DFT results

Calculations on an anatase cell of 8 TiO₂ units in which phosphorus replaces 2 of the titanium atoms and nitrogen replaces 2 of the oxygen atoms (energetically most favorable arrangement found, stress-free cell (P21), referred to ideal anatase axes with a ≤ b, mechanically clamped single-domain response at 0 K) with LDA (remark: the same calculation in r2SCAN+rVV10 missed its lab check) yield a mean static permittivity of 22.4, a static permittivity along a of 26.0, a static permittivity along b of 26.0 and a static permittivity along c of 15.2.